{"formula": "V4WZr", "sg": "F-43m, No. 216", "xc": "SevenNet-l3i5 (machine-learned potential)", "formation energy [eV atom⁻¹]": 0.04}
{"formula": "AgCsKSb", "sg": "P2_1/m, No. 11", "case": "-3.6% isotropic strain within the (001) plane", "xc": "HSE06", "theoretical lowest direct band-gap energy E_dir [eV]": 1.613, "E_strained − E_unstrained [meV/atom]": 5.295, "average in-plane stress (tensile positive) [GPa]": -0.600}
{"formula": "Ba2BiTaO6", "sg": "R-3", "case": "+2% biaxial strain in the (10-10) plane", "xc": "r²SCAN", "V/N [Å³/atom]": 16.0}
{"formula": "FeB-type titanium monosilicide", "sg": "Pnma, No. 62", "xc": "MACE-MPA-0 (machine-learned potential)", "V/N [Å³/atom]": 14.7}
{"formula": "Na4H3F", "sg": "I4/mmm", "xc": "SevenNet-0 (machine-learned potential)", "formation energy [eV atom⁻¹]": -0.81}
{"formula": "MoSSe3W", "sg": "P3m1, No. 156", "xc": "r2SCAN+D3(BJ)", "remark": "without LO-TO splitting", "top zone-centre optical mode [1/cm]": 440}
{"formula": "Cu2HfSc2", "sg": "P-3m1, No. 164", "xc": "r²SCAN", "V/N [Å³/atom]": 19.2}
{"formula": "Rb4CsH5", "sg": "R-3m", "xc": "AFQMC", "atomization energy per atom [eV atom⁻¹]": 1.783}
{"formula": "Au3PdPt2", "sg": "P-3m1, No. 164", "xc": "PET-OMAD-S (machine-learned potential)", "bulk elastic modulus [GPa]": 207}
{"formula": "Cd2SSe", "sg": "P-4m2, No. 115", "case": "+1.5% isotropic strain within the (110) plane", "xc": "r²SCAN", "out-of-plane strain normal to (110) [%]": -2.262}
{"formula": "Se4Sn3Te2", "sg": "P3m1, No. 156", "case": "under 2 GPa pressure", "xc": "r2SCAN+D3(BJ)", "lowest ω_opt(Γ) (< 0 if imaginary) [1/cm]": 22.29}
{"formula": "CGeSi6", "sg": "Cm", "xc": "PBEsol", "formation energy [eV atom⁻¹]": 0.14}